Calculated properties

We ran r²SCAN+U on spinel Cr2HgO4 and found that its electron density of states mass is 0.19 m_e, its effective density of conduction states at 300 K is 2.1e+18 per cm³, its distance to the next conduction band of its spin is 1.88 eV, its distance to the conduction bottom of the other spin is 0.41 eV, its hole mass is 5.5 m_e and its hole density of states mass is 17 m_e.